Computed values

Task: estimate the DFT (r2SCAN) result for C2Cr3Nb2 (C2/m, #12).
Answer: average distance between Nb and its 2 nearest neighbours 2.378 Å